Computed values

Within HISS, the (110) monoclinic Zr6N5 surface (C2/m, no. 12) (t_film = 4.6 Å) (remark: doubtful: it includes the strain energy of another functional's geometry) is found to have a surface energy of 2.35 J/m^2.
orthorhombic ordered CdSe0.5Te0.5 (Pmc2_1, no. 26) was studied in HSE, where its ΔHf equals -0.67 eV atom⁻¹.
Within GGA-PBEsol, a neutral native Bi interstitial (Bi_i) in hexagonal Bi (P6_3/mmc, no. 194) (32 atoms per supercell, pure elements as reference) is found to have an E_form of 0.34 eV.
Within r²SCAN+SOC, the (001) tetragonal TaNb2 surface (I4/mmm, no. 139) (t_film = 4.9 Å) is found to have a surface energy of 2.37 J/m^2.
The (101) surface of Y5Ag (P4/mmm) (13.6 Å film) was studied in HISS (remark: doubtful: it includes the strain energy of another functional's geometry), where its surface energy equals 1.13 J/m^2.
An isolated sheet of orthorhombic TaMoS4 (Pmma, no. 51) (thickness of 2 layers) was studied in HISS+SOC, where its electron work function equals 6.34 eV.
An As atom occupying a Se lattice site (As_Se) (site 1 of 2) in orthorhombic BPSe4 (P222, no. 16) (1 in every 32 substituted) was studied in TM, where its theoretical widest band gap in the vicinity of the Fermi level equals 0.928 eV and its theoretical E_LUMO − E_HOMO equals 0.289 eV.
A Cu atom occupying a Pd lattice site (Cu_Pd) in tetragonal PdNi4AlP (P4/mmm, no. 123) (1 in every 4 substituted) was studied in r²SCAN, where its density of electronic states g(E) within roughly 0.4 eV on either side of the Fermi level equals 0.316 states/eV per atom.